A neutral S vacancy (site 1 of 4) in Cd3Hg3S4Se2 in P3m1 (36-atom cell, from the pure elements) was studied in LDA (remark: doubtful: it includes the strain energy of another functional's geometry), where its energy of formation equals 3.40 eV.
Within MACE-MPA-0 (machine-learned potential), a neutral In vacancy defect (Vac(In)) (site 2 of 2) in In₂Al₂P₃As in P3m1 (pure-element reservoirs, 32-atom supercell) is found to have an energy of formation of 3.00 eV.
Within SevenNet-0 (machine-learned potential), Ca₆Pd₅Ag in Cmmm is found to have a formation enthalpy of -0.62 eV atom⁻¹.
The (010) surface of BiVO4 in Pbcn (5.9 Å film) was studied in rMS-RPBEl, where its calculated lowest direct band-gap energy E_dir equals 3.071 eV.
A neutral Al vacancy defect (Vac(Al)) in Zr₃PdNiCuAl₃ in P6̄ (27 atoms/cell) was studied in HSE06, where its DOS near EF (about ±0.4 eV) equals 0.503 states/eV per atom.
the barite-type potassium tetrafluoroborate (100) surface (film 13.0 angstroms in thickness) was studied in vdW-DF3-opt2, where its VBM depth below vacuum equals 8.21 eV.
Within PBEsol, a Be-on-Si substitution (Be(Si)) in hexagonal chromium disilicide (1-in-18 replacement) (remark: doubtful: the moment doesn't fit the electron count, so bands are partly filled on this k-mesh) is found to have a total spin magnetic moment of the cell of 0.530 μ_B and a largest local spin magnetic moment μ_spin of 0.073 μ_B.
A 2D sheet of ScTeSe₄ in C2/m (layer count 3) was studied in r2SCAN+rVV10 (remark: doubtful: the cells may differ in a second way, such as a distortion that only some of them made, so their differences needn't come from the stated change), where its DOS near EF (about ±0.2 eV) equals 0.284 states/eV per atom.
Within PBEsol, the TaWCr₂ (110) surface in Fm3̄m (film 6.4 angstroms in thickness) is found to have a vacuum work function of 4.85 eV.
In substituting for Sn in Na2CdSnBr6 in R3 (1 in 4) was studied in r2SCAN+rVV10, where its total spin magnetic moment of the cell equals 1 μ_B and its largest local spin magnetic moment μ_spin equals 0.360 μ_B.
Within SCAN+rVV10, LaYCo₂ in C2 is found to have a DOS near EF (about ±0.4 eV) of 1.107 states/eV per atom.
Within r2SCAN+rVV10, a vanadium-on-Cr substitution in Cu₂CrSe₄ in P4̄2m (1-in-4 replacement) is found to have a unit-cell parameter a of 5.399 Å, a lattice constant c of 5.382 Å, an avg. dopant–NN distance (4 neighbors) of 2.311 Å and a per-atom volume change ΔV/V0 of 0.320 %.
A Fe-on-Ni substitution (Fe(Ni)) (site 1 of 2) in Zr₂Ni₂P₃ in P1̄ (1-in-8 replacement) was studied in LDA, where its DOS near EF (about ±0.4 eV) equals 0.500 states/eV per atom.
An Al-on-Hg substitution (Al(Hg)) (site 1 of 3) in Hg₅Zn₂Te₇ in F222 (1-in-10 replacement) was studied in HSE06, where its calculated largest energy gap near the Fermi level equals 0.328 eV and its calculated energy gap between occupied and unoccupied states equals 0.000 eV.
Ag₂Zn₂TeO₆ in C2/m was studied in HSE06, where its shortest interatomic distance equals 1.897 Å.
A neutral Sb vacancy defect (Vac(Sb)) in Sr₂SbBr in R3̄m (28 atoms/cell) was studied in r2SCAN (remark: doubtful), where its calculated largest energy gap near the Fermi level equals 0.721 eV.
The (110) surface of Ti5Ru3 in P4/mmm (6.5 Å film) was studied in HISS (remark: doubtful: it includes the strain energy of another functional's geometry), where its specific surface energy equals 2.70 J/m2.
Within r2SCAN, a Ni-on-Nb substitution (Ni(Nb)) in KNbO₃ (potassium niobate) in P4mm (with 25% nickel) is found to have a unit-cell parameter a of 3.943 Å, a lattice constant c of 3.943 Å, an avg. dopant–NN distance (6 neighbors) of 1.943 Å and a per-atom volume change ΔV/V0 of -5.505 %.
The (110) surface of Hf2MoPd in Fm-3m (4.6 Å film) was studied in mTASK (remark: doubtful), where its DOS near EF (about ±0.2 eV) equals 0.566 states/eV per atom.
Within r2SCAN, Pt₂AuAg₃ in P3̄m1 is found to have a DOS near EF (about ±0.4 eV) of 0.348 states/eV per atom.
BaAu4Bi in F-43m was studied in AM05, where its DOS near EF (about ±0.4 eV) equals 0.308 states/eV per atom.
Within r2SCAN+SOC, the (100) surface of Cu5In in Cmmm (3.8 Å film) is found to have a specific surface energy of 1.34 J/m2.
S substituting for O (next to 3 Ni) in Ni3Zn2O8 in C2/m (12.5% S) was studied in HSE06, where its calculated largest energy gap near the Fermi level equals 0.364 eV, its calculated energy gap between occupied and unoccupied states equals 0.000 eV, its total spin magnetic moment of the cell equals 2 μ_B and its largest local spin magnetic moment μ_spin equals 0.829 μ_B.
Within r2SCAN, a Pd-on-Al substitution (Pd(Al)) in Mn₂CoAl in F4̄3m (1-in-8 replacement) (remark: doubtful: the moment doesn't fit the electron count, so bands are partly filled on this k-mesh) is found to have a calculated energy gap between occupied and unoccupied states of 0.000 eV.
RhCu₂Al₃ in P3̄m1 was studied in PBEsol, where its V/N equals 13.0 Å³ per atom.
The (010) surface of V6Mo2Mn in C2/m (8.5 Å film) was studied in r2SCAN+rVV10, where its vacuum work function equals 4.97 eV.
the TiMnIrGe (110) surface in F4̄3m (film 6.3 angstroms in thickness) was studied in PBEsol+DMFT, where its largest paramagnetic-state d-shell local moment at long times equals 3.028 μ_B and its maximum instantaneous local moment of a d shell equals 3.295 μ_B.
Within HISS, the (001) surface of Au5Ag2In3 in C2/c (7.7 Å film) is found to have a DOS near EF (about ±0.2 eV) of 0.305 states/eV per atom.
A neutral N vacancy defect (Vac(N)) (site 2 of 7) in YSc₅InN₇ in Cm (pure-element reservoirs, 28-atom supercell) was studied in PBEsol, where its energy of formation equals 2.71 eV.
Within r2SCAN, the Mo₂AlC (112̄0) surface in R3m (film 7.5 angstroms in thickness) is found to have an average nearest-neighbour interatomic distance of 2.210 Å, a film thickness measured between the outermost atomic centers of 6.307 Å and a shortest interatomic distance of 1.993 Å.
Within HSE06+D3(BJ), a Ta-on-Zr substitution (Ta(Zr)) in ZrSnPtS₆ in P3m1 (1-in-4 replacement) is found to have a calculated largest energy gap near the Fermi level of 0.718 eV and a calculated energy gap between occupied and unoccupied states of 0.000 eV.
Within DD-RSH-CAM, ZnSeO3 in Pnma is found to have a calculated largest energy gap near the Fermi level of 6.407 eV and a calculated energy gap between occupied and unoccupied states of 6.407 eV.